Q: What does HSE06 give for a TaRuGe(11-20) slab (space group #187) (10.6 Å film)?
A: The density of states within about 0.2 eV of the Fermi energy is 0.448 states/eV per atom.

Task: estimate the r²SCAN+SOC result for the (110) surface of AgAl3 (space group P4/nmm) (10.2 Å film).
Answer: density of states within about 0.2 eV of the Fermi energy 0.429 states/eV per atom

Q: What does AM05 give for a Sc2HfGe2(1 0 0) slab (space group #127) (14.2 Å film)?
A: The density of states within about 0.2 eV of the Fermi energy is 1.163 states/eV per atom.

Task: estimate the MVS result for a PdAg8(1 0 0) slab (space group #139) (8.6 Å film).
Answer: density of states within about 0.2 eV of the Fermi energy 0.329 states/eV per atom

Task: estimate the PBEsol+SOC result for Au7Ag2 (space group #162).
Answer: density of states within about 0.2 eV of the Fermi energy 0.274 states/eV per atom

Q: What does HSE06 give for PtSbSe (space group Pmn21)?
A: The density of states within about 0.2 eV of the Fermi energy is 0.433 states/eV per atom.

Task: estimate the PBEsol result for a V2Pd3(1 1 0) slab (space group #139) (5.7 Å film).
Answer: density of states within about 0.2 eV of the Fermi energy 1.170 states/eV per atom

Q: What does OFR2 give for Y2SiSe (space group #166)?
A: The density of states within about 0.2 eV of the Fermi energy is 0.200 states/eV per atom and the ⟨vF⟩ is 4.732 10⁵ m/s.

Task: estimate the HSE06 result for the (010) surface of NbRh (space group P21/m) (6.8 Å film).
Answer: density of states within about 0.2 eV of the Fermi energy 0.940 states/eV per atom

Task: estimate the LDA result for a Ni2CuSb(1 1 0) slab (space group #225) (10.4 Å film).
Answer: density of states within about 0.2 eV of the Fermi energy 0.616 states/eV per atom

Task: estimate the PBEsol result for a TaNbWSi6(1 0 0) slab (space group #42) (4.6 Å film).
Answer: density of states within about 0.2 eV of the Fermi energy 0.637 states/eV per atom

Q: What does r²SCAN give for a Nb2S(1 0 0) slab (space group #12) (20.4 Å film)?
A: The density of states within about 0.2 eV of the Fermi energy is 0.533 states/eV per atom.